Calculated properties

r²SCAN+SOC run on D022 TaPd3 [I4/mmm], Re substituting for Pd (site 1 of 2), 1 in 27 finished: density of electronic states g(E) within roughly 0.4 eV on either side of the Fermi level = 0.428 states/eV per atom
r2SCAN run on Ir3 Y2 Zn1 [R-3m, rhombohedral], neutral vacant Ir site (VIr), 24 atoms per supercell, pure elements as reference finished: formation energy E_f = 2.25 eV
r2SCAN run on (100) Ni1 P1 Pd1 surface [P4/nmm, tetragonal], d_slab = 7.1 Å finished: theoretical band gap = 0.00 eV
r2SCAN run on (11-20) Cd1 Mg1 Se1 Te1 surface [R3m, rhombohedral], d_slab = 6.6 Å finished: E_surf = 0.38 J/m²
HISS run on (11-20) Ba1 Ni3 surface [R-3m, rhombohedral], d_slab = 10.2 Å finished: theoretical band gap = 0.00 eV
PBEsol run on Co2 Cs4 F2 S3 Se1 [Cm, monoclinic] (remark: doubtful) finished: m_e* = 1.99 m_e
TASK run on MgMnBi2S4Br2 [C2/m] (remark: not the ground state) finished: net magnetization = 0.50 Bohr magnetons per atom
LDA run on (10-10) Ir1 Mn5 surface [P-62m, hexagonal], d_slab = 15.1 Å (remark: doubtful: it includes the strain energy of another functional's geometry) finished: E_surf = 4.01 J/m²
r²SCAN+D3(BJ) run on β-gallium(II) sulfide [P63/mmc, hexagonal], Si at the S position (SiS), 1 out of 16 finished: unit cell dimension a = 3.629 angstrom, c lattice constant = 15.01 angstrom, average distance from the dopant site to its 3 nearest neighbors = 2.292 angstrom, ΔV/V (per-atom volumes) = -0.520 %
r²SCAN+SOC run on Pd2Ag7 [P-31m] (remark: doubtful: it includes the strain energy of another functional's geometry) finished: enthalpy of formation = -0.05 eV per atom
r²SCAN+D3(BJ) run on Hg1 K2 P2 Rb2 [R-3m, rhombohedral], Sb at the P position (SbP), 1 out of 8 finished: ΔE_sub = -0.15 eV
r2SCAN run on B2 TiCo [Pm-3m], Pb substituting for Co, 1 in 16 finished: ΔE_sub = 2.22 eV
HSE06 run on CaLa3Fe4O12 [Pm], neutral O vacancy (site 7 of 8), 40-atom cell, from the pure elements (remark: doubtful: it includes the strain energy of another functional's geometry) finished: formation energy E_f = 1.73 eV
PBEsol run on Cs1 Sb1 Sr1 [P4/nmm, tetragonal] finished: Voigt–Reuss–Hill shear modulus = 7.44 GPa, Young's modulus (Voigt–Reuss–Hill average) = 19.36 GPa, elastic constant C11 = 30.76 GPa, elastic constant C12 = 5.03 GPa, elastic constant C13 = 11.80 GPa, elastic constant C33 = 26.66 GPa
vdW-DF3-opt1 run on (11-20) Al2 Hf1 Pd4 Ti1 surface [P-6m2, hexagonal], d_slab = 10.6 Å (remark: doubtful: it includes the strain energy of another functional's geometry) finished: E_surf = 1.96 J/m²
r²SCAN+D3(BJ) run on ordered PtS0.8Se1.2 [P3m1, trigonal], neutral Se-on-Pt antisite defect (SePt) (site 2 of 5), 60 atoms per supercell, pure elements as reference finished: formation energy E_f = 2.14 eV